Calculated properties

Within PET-MAD-S 1.6 (machine-learned potential), the (11-20) Cd₂AsCl surface in R3m (8.8 Å film) is found to have a surface energy per unit area of 0.21 J m-2.

Within GGA-PBEsol, the (11-20) HfWN₂ surface in P-6m2 (4.4 Å film) is found to have a surface energy per unit area of 2.83 J m-2.